vacant O site in low-density amorphous InGaZnO4 (mass density 5.24 g/cm³), 168-atom sample no. 5
functional: HISS + transition-state theory with r2SCAN prefactors
remark: a learned potential made the glass; not checked against measurements; the highest saddle's energy is only estimated; corrected for the glass's own relaxation
log D (base 10, D in cm²/s) at 100 °C with EF pinned at the CBM and trapping in the 0 charge state: -33.8
log D (base 10, D in cm²/s) at 200 °C with EF pinned at the CBM and trapping in the 0 charge state: -26.6
log D (base 10, D in cm²/s) at 300 °C with EF pinned at the CBM and trapping in the 0 charge state: -22.0
log D (base 10, D in cm²/s) at 400 °C with EF pinned at the CBM and trapping in the 0 charge state: -18.7

oxygen vacancy (V_O) in amorphous indium gallium zinc oxide with In:Ga:Zn = 1:3:2, 168-atom sample no. 4
functional: HISS + transition-state theory with r2SCAN prefactors
remark: a learned potential made the glass; not checked against measurements; corrected for the glass's own relaxation
log D (base 10, D in cm²/s) at 100 °C with EF pinned at the CBM and trapping in the 0 charge state: -37.9
log D (base 10, D in cm²/s) at 200 °C with EF pinned at the CBM and trapping in the 0 charge state: -30.0
log D (base 10, D in cm²/s) at 300 °C with EF pinned at the CBM and trapping in the 0 charge state: -24.8
log D (base 10, D in cm²/s) at 400 °C with EF pinned at the CBM and trapping in the 0 charge state: -21.1

hydrogen interstitial (H_i) in a-In-Ga-Zn-O with In:Ga:Zn = 1:2:1, 171-atom sample no. 4
functional: r2SCAN + transition-state theory
remark: a learned potential made the glass; the activation energy is too high, to judge by measurements
log10 D (cm²/s) at 100 °C, q = +1: -21.2
log10 D (cm²/s) at 200 °C, q = +1: -17.0
log10 D (cm²/s) at 300 °C, q = +1: -14.3
log10 D (cm²/s) at 400 °C, q = +1: -12.4

O-site vacancy in 2:1 Ga:Zn amorphous oxide (cation atomic ratio), 168-atom sample no. 4
functional: r2SCAN + transition-state theory
remark: a learned potential made the glass; not checked against measurements
log10 D (cm²/s) at 100 °C, q = +2: -20.4
log10 D (cm²/s) at 200 °C, q = +2: -16.4
log10 D (cm²/s) at 300 °C, q = +2: -13.9
log10 D (cm²/s) at 400 °C, q = +2: -12.1